Calculated properties

HSE06 gives $\mathrm{Ni_{i}}$ in stibnite diantimony trisulfide in Pnma (remark: this charge state isn't settled) a distance between Ni and its nearest neighbor S in the +3 charge state of 2.34 Å, a distance between Ni and its nearest neighbor S in the +1 charge state of 2.27 Å and a distance between Ni and its nearest neighbor S in the -2 charge state of 2.27 Å.